Computed values

r²SCAN+rVV10 gives the reaction O-HfCl3* + iPrOH → O-HfCl2(OiPr)* + HCl (co-reactant's ligand exchange; following O-H* + HfCl4 → O-HfCl3* + HCl; the grafted Hf is bonded to one O and one OH of the surface) on α-cristobalite SiO2(101) with 4.9 single Si-OH groups per nm² (A = 1.63 nm² per surface cell) a H-Cl distance at the transition state (a bond that the reaction forms) of 1.65 Å, a Hf-O distance at the transition state (a bond that the reaction forms) of 2.04 Å, a O-H distance at the transition state (a bond that the reaction breaks) of 1.11 Å, a Hf-Cl distance at the transition state (a bond that the reaction breaks) of 3.69 Å and a lower bound on the transition state's imaginary frequency of 53 cm-1.

r²SCAN+rVV10 predicts that the reaction Cl* + H* → HCl(g) (recombinative desorption; both atoms leave one Ge atom) with both atoms from the first of two neighbouring top atoms that aren't dimerised (GeH-Cl and SnH-H) on otherwise H-covered Ge(001)-2×1 (2.56 nm² cell) has a H-Cl distance at the transition state (a bond that the reaction forms) of 1.57 Å, a Ge-H distance at the transition state (a bond that the reaction breaks) of 1.71 Å, a Ge-Cl distance at the transition state (a bond that the reaction breaks) of 2.66 Å and a lower bound on the transition state's imaginary frequency of 686 cm-1.

r²SCAN+rVV10 gives the reaction Si-H* + MoO2Cl2 → Si-MoO2Cl* + HCl (ligand exchange on a hydrogen-ended surface) on Si(110) with each top-layer Si atom bearing one H (A = 1.25 nm² per surface cell) a H-Cl distance at the transition state (a bond that the reaction forms) of 1.43 Å, a Mo-Si distance at the transition state (a bond that the reaction forms) of 2.71 Å, a Si-H distance at the transition state (a bond that the reaction breaks) of 2.10 Å, a Mo-Cl distance at the transition state (a bond that the reaction breaks) of 2.63 Å and a lower bound on the transition state's imaginary frequency of 272 cm-1.

r²SCAN+rVV10 predicts that the reaction O-H* + PCl3 → O-PCl2* + HCl on OH-terminated amorphous Al2O3 (7.2 OH nm⁻²) (A = 1.11 nm² per cell) (remark: one patch of a glass that a learned potential made; other bonds change too; the slab has a lower form) has a H-Cl distance at the transition state (a bond that the reaction forms) of 2.15 Å, a P-O distance at the transition state (a bond that the reaction forms) of 1.92 Å, a O-H distance at the transition state (a bond that the reaction breaks) of 0.97 Å, a P-Cl distance at the transition state (a bond that the reaction breaks) of 2.28 Å and a lower bound on the transition state's imaginary frequency of 79 cm-1.

r²SCAN+rVV10 predicts that the reaction H(g) + Cl* → HCl(g) (abstraction by a radical) at a surface Ge atom next to Si on chlorine-terminated Si(001)-2×1 surface (A = 2.36 nm² per surface cell) has a H-Cl distance at the transition state (a bond that the reaction forms) of 1.94 Å, a Ge-Cl distance at the transition state (a bond that the reaction breaks) of 2.23 Å and a lower bound on the transition state's imaginary frequency of 447 cm-1.

r²SCAN+rVV10 predicts that the reaction C-H* + HfCl4 → C-HfCl3* + HCl (ligand exchange on a hydrogen-ended surface) on diamond(111), with one H on each top C atom (A = 0.88 nm² per surface cell) has a H-Cl distance at the transition state (a bond that the reaction forms) of 1.36 Å, a Hf-C distance at the transition state (a bond that the reaction forms) of 2.56 Å, a C-H distance at the transition state (a bond that the reaction breaks) of 2.19 Å, a Hf-Cl distance at the transition state (a bond that the reaction breaks) of 2.76 Å and a lower bound on the transition state's imaginary frequency of 147 cm-1.

r²SCAN+rVV10 gives the reaction O-GaCl2* + H2O → O-GaCl(OH)* + HCl (co-reactant's ligand exchange; following O-H* + GaCl3 → O-GaCl2* + HCl; the grafted Ga is bonded to one O and one OH of the surface) on amorphous InGaZnO4 surface with 6.9 OH groups per square nanometer (in-plane supercell area of 1.16 nm²) (remark: one patch of a glass that a learned potential made) a H-Cl distance at the transition state (a bond that the reaction forms) of 1.47 Å, a Ga-O distance at the transition state (a bond that the reaction forms) of 1.86 Å, a O-H distance at the transition state (a bond that the reaction breaks) of 1.33 Å and a Ga-Cl distance at the transition state (a bond that the reaction breaks) of 3.24 Å.

r²SCAN+rVV10 predicts that the reaction MoO2Cl* + H2 → MoHO2* + HCl on amorphous TiO2 with 4.1 OH per nm² plus the O-MoO2Cl* groups left by O-H* + MoO2Cl2 → O-MoO2Cl* + HCl (A = 1.46 nm² per cell) (remark: one patch of a glass that a learned potential made; the precursor's own reaction is doubtful) has a H-Cl distance at the transition state (a bond that the reaction forms) of 1.69 Å, a Mo-H distance at the transition state (a bond that the reaction forms) of 1.89 Å, a H-H distance at the transition state (a bond that the reaction breaks) of 0.93 Å, a Mo-Cl distance at the transition state (a bond that the reaction breaks) of 2.89 Å, a lower bound on the transition state's imaginary frequency of 366 cm-1 and a zero-point correction to the transition-state energy (relative to the separated reactants) of 0.11 eV.